First-principles data

With r2SCAN shifted to the HSE06 gap, we obtain for orthorhombic CaGe2O5 a direct optical absorption onset E_onset at 1 μm⁻¹ of 5.07 eV, a calculated offset of the absorption onset above the band gap of 0.19 eV, a direct optical absorption onset E_onset at 10 μm⁻¹ of 6.02 eV, an α_dir(589 nm) of 0.00 per μm and a theoretical maximum power conversion efficiency of a 0.5 μm thick solar cell from direct absorption of 0.0 %.

Calculations on TlZnAsO4 (P21) with DFT (r2SCAN) yield an enthalpy of formation of -1.4 eV per atom.

Calculations on tetragonal CaTiSb (P4/nmm) with DFT (r2SCAN) yield an average Bader volume of Ca of 15.1 Å3, an average Bader volume of Ti of 16.6 Å3 and an average Bader volume of Sb of 42.9 Å3.

With DFT (r2SCAN), we obtain for hexagonal Ti4GaSiN2 (P-6m2) a ρλ along the worst axis of 18.9 ×10⁻¹⁶ Ω m².

With DFT (r2SCAN), we obtain for tetragonal SrPd4Sn6 (I-42m) a volume per atom of 23 Å^3/atom.

Calculations on tetragonal LaCoGeSi2 (I4mm) with DFT (r2SCAN) yield a magnitude of C_Q(Co) of 18.8 MHz, a highest pure quadrupole resonance frequency of cobalt of 4.02 MHz, a principal EFG component V_zz at the Ge site of -5.97 ×10²¹ V/m², a Ge-site field-gradient asymmetry parameter of 0.00, a magnitude of C_Q(Ge) of 28.3 MHz and a highest pure quadrupole resonance frequency of germanium of 4.71 MHz.

Calculations on orthorhombic SrZn2Ga (Amm2) with DFT (r2SCAN) yield a Drude plasma energy ħΩ_p of 4.25 eV, an RMS Fermi velocity of 6.41 ×10⁵ m/s, an electrical resistivity times electron MFP of 18.8 ×10⁻¹⁶ Ω m², a minimum plasma energy ħω_p of 3.80 eV, a highest plasma frequency ω_p in any direction of 4.70 eV and a ρλ product along the best axis of 15.9 ×10⁻¹⁶ Ω m².

Calculations on tetragonal Y3Ir2Ga (P4/mmm) with DFT (r2SCAN) yield a 4d orbital population per Y atom (occupied states) of 2.1, an yttrium 4d band centre (filled states only, Fermi level at zero) of -2.69 eV, a 5d orbital population per Ir atom (occupied states) of 8.1, an iridium 5d band centre (filled states only, Fermi level at zero) of -2.57 eV, a 4s orbital population per Ga atom (occupied states) of 1.2 and a gallium 4s band centre (filled states only, Fermi level at zero) of -6.48 eV.

Calculations on monoclinic Cs3Tm2BiSe6 (C2/m) with r2SCAN+rVV10 (remark: 4f levels left out) yield a hull distance of 0.0 meV per atom, a density of 6.18 g cm⁻³ and a formation energy E_f calculated with spin–orbit coupling (SOC) of -1.636 eV per atom.

Calculations on tetragonal Hf3TcRu2 (P4/mmm) with DFT (r2SCAN) yield a C_abs/V of a small sphere in water (400–700 nm) of 9.6 μm²/μm³ and a C_abs/V of a small sphere in water (700–1350 nm) of 5.9 μm²/μm³.

With DFT (r2SCAN), we obtain for orthorhombic PdPt2Cu (Imma) a Drude plasma energy ħΩ_p of 6.66 eV, an RMS Fermi velocity of 5.35 ×10⁵ m/s, an electrical resistivity times electron MFP of 6.51 ×10⁻¹⁶ Ω m², a minimum plasma energy ħω_p of 6.20 eV, a highest plasma frequency ω_p in any direction of 7.22 eV and a ρλ product along the best axis of 5.80 ×10⁻¹⁶ Ω m².

With DFT (r2SCAN), we obtain for Sc2CoSn2 (I41/amd) an ε″ (interband, 3 eV) of 15 and an ε″ (interband, 5 eV) of 10.

Calculations on tetragonal CaSn3Te4 (I4/mmm) with r2SCAN+rVV10 yield a valence-band separation E_v1 − E_v2 of 0.61 eV.

With DFT (r2SCAN), we obtain for orthorhombic Ba3Al2F12 (Pnnm) a hull distance of 0.0 meV per atom, a cohesive energy of the solid of 5.51 eV per atom and a density of 4.83 g cm⁻³.

Calculations on tetragonal FeCo2Ir (P4/mmm) with DFT (r2SCAN) yield a bandgap calculated with spin–orbit coupling (SOC) of 0.00 eV.

Calculations on monoclinic Sr2Ru2Ga2C (C2/m) with DFT (r2SCAN) yield a single-crystal elastic constant C11 of 117 GPa, a single-crystal elastic constant C12 of 15.1 GPa, a single-crystal elastic constant C13 of 27.5 GPa, a single-crystal elastic constant C22 of 113 GPa, a single-crystal elastic constant C23 of 40.2 GPa and a single-crystal elastic constant C33 of 68.4 GPa.

With DFT (r2SCAN), we obtain for Fe4ZnGaC2 (P-6m2) a bulk modulus of 187 GPa.

With r2SCAN+rVV10, we obtain for MgSn2As2 (R-3m) a Sn–As nearest-neighbor distance of 2.76 angstrom and a Mg–As nearest-neighbor distance of 2.83 angstrom.

Calculations on tetragonal YTaFe2 (P4/mmm) with DFT (r2SCAN) yield an average Bader volume of Y of 16.6 Å3, an average Bader volume of Ta of 16.1 Å3 and an average Bader volume of Fe of 19.1 Å3.

With DFT (r2SCAN), we obtain for Cu2PSe3 (Imm2) an unscreened Drude plasma energy of 2.84 eV, a lowest bare plasma energy over all polarisations of 0.90 eV, a lowest plasmon frequency of 18.24 eV, an α_s (opaque sample) of 63 %, a visible transmittance T_vis at a film thickness of 10 nm of 48 % and a spectral extent of optical hyperbolicity of 0.25 eV.

With hybrid DFT (HSE06), we obtain for CrSiS3 (R-3) a calculated VBM–CBM gap of 2.5 eV.

With DFT (r2SCAN), we obtain for orthorhombic YAuZn3 (Cmcm) a density of states at the Fermi level of 0.43 per eV per atom.

Calculations on tetragonal Rb2HgGeO4 (I-4) with r2SCAN shifted to the HSE06 gap yield a direct optical absorption onset E_onset at 1 μm⁻¹ of 3.05 eV, a calculated offset of the absorption onset above the band gap of 0.05 eV, a direct optical absorption onset E_onset at 10 μm⁻¹ of 3.85 eV, an α_dir(589 nm) of 0.00 per μm and a theoretical maximum power conversion efficiency of a 0.5 μm thick solar cell from direct absorption of 3.8 %.

With DFT (r2SCAN), we obtain for orthorhombic LaNi3Ir2 (Cmmm) a 5d orbital population per La atom (occupied states) of 2.3, a lanthanum 5d band centre (filled states only, Fermi level at zero) of -3.01 eV, a 4f orbital population per La atom (occupied states) of 0.2, a lanthanum 4f band centre (filled states only, Fermi level at zero) of -1.87 eV, a 3d orbital population per Ni atom (occupied states) of 8.8 and a nickel 3d band centre (filled states only, Fermi level at zero) of -1.87 eV.